Computed values

crystal; symmetry; system; theory; remark; energy of substitution [eV]
Y2Ir3Zn; #166; Mn atom occupying an Ir lattice site, site fraction 1/12; HSE06; doubtful: it includes the strain energy of another functional's geometry; 0.8